a free-standing (111) film of 5 cation layers cut from cubic (Fm-3m) HfO2 (with 4 H2O taken up on each face per 44 Å² cell) was studied in one-shot HSE06 on r2SCAN+rVV10 orbitals and geometries (remark: not checked against measurements; the film left that phase as it relaxed, and what it became depends on the search), where its slab energy in excess of the bulk crystal and free H2O at 0 K, divided by the total area of both surfaces equals -0.587 J m-2 and its energy measured from the monoclinic (P21/c) bulk and a reservoir of free H2O at 0 K equals 76.9 meV per cation.

a freestanding (111)-oriented Hf0.5Zr0.5O2 thin film 2 cation layers thick, cut from the ferroelectric orthorhombic Pca2_1 phase (polar axis c, Hf and Zr in alternate planes, bare) was studied in HSE06 on r2SCAN+rVV10 geometries (remark: not checked against measurements; includes the effect of the field from its faces' net charge), where its slab energy in excess of the bulk crystal divided by the total area of both surfaces equals 1.186 J m-2 and its excess energy over the monoclinic bulk crystal (space group P21/c) equals 906.2 meV per cation.